Calculated properties

r²SCAN+rVV10 run on tetragonal Na2Si4O9 (sodium tetrasilicate) in P-421m finished: density ρ = 2.43 g/cm^3, formation energy with respect to competing phases = 83 meV per atom, cohesive energy = 5.94 eV atom⁻¹; vs expt.: Na2Si4O9 (ertixiite, cubic): density = 2.35 g/cm³
r²SCAN run on hexagonal Er3Zn4Si4 in P-6m2 finished: density ρ = 7.06 g/cm^3, DOS(E_F) = 0.299 per eV per atom